Crystal  Space group  System  Method  Workfunction [eV]
TaNb$_{2}$Mo$_{3}$  No. 38  (010)-oriented surface, 4.8 Å film  HSEsol  3.8